Calculated properties

L12 Rh3Ta, Sb_Rh, 1 in 24
functional: PET-OMat-S (machine-learned potential)
energy of substitution: 0.77 eV